{"compound": "monoclinic Sr2Ca3Pt2", "space_group": "C2/m", "method": "optB86b-vdW", "remark": "doubtful: it includes the strain energy of another functional's geometry", "energy of formation [eV per atom]": -0.65}
{"compound": "rhombohedral VTa3C3Si", "space_group": "R3m", "method": "HSE06", "remark": "doubtful: it includes the strain energy of another functional's geometry", "energy of formation [eV per atom]": -0.54}